{"compound": "NaSr3SiS3(1-10)", "space_group": "P-1, #2", "method": "r2SCAN meta-GGA", "valence band maximum below the vacuum level [eV]": 3.72}
{"compound": "Mg2ZrO4", "space_group": "P4122", "system": "(110) surface", "method": "r2SCAN meta-GGA", "valence band maximum below the vacuum level [eV]": 5.92}
{"compound": "K2Zn3Te4(123)", "space_group": "Ibam, #72", "method": "r2SCAN+rVV10", "valence band maximum below the vacuum level [eV]": 4.88}
{"compound": "LiVO2(OH)2(001)", "space_group": "P21, #4", "method": "r2SCAN+rVV10", "valence band maximum below the vacuum level [eV]": 6.63}
{"compound": "LiZn2GaO4(110)", "space_group": "Pmn21, #31", "method": "r2SCAN meta-GGA", "valence band maximum below the vacuum level [eV]": 6.28}
{"compound": "LaLu(BO3)2(10-14)", "space_group": "R-3, #148", "method": "r2SCAN meta-GGA", "valence band maximum below the vacuum level [eV]": 6.16}
{"compound": "CaNb2Se4(100)", "space_group": "Pbcn, #60", "method": "r2SCAN meta-GGA", "valence band maximum below the vacuum level [eV]": 1.44}
{"compound": "CuBe3AlO5(11-20)", "space_group": "R3m, #160", "method": "GGA-PBEsol", "valence band maximum below the vacuum level [eV]": 4.63}